Calculated properties

Compound; Space group; Case; Functional; Theoretical minimum direct band gap [eV]; measured
ferroelectric lithium niobate; R3c, No. 161; (11-20) slab, 7.7 Å thick; HSE06@PBE; 4.779; bulk LiNbO3 (R3c): smallest direct gap = 4.3 eV (single crystal, 298 K, direct transition)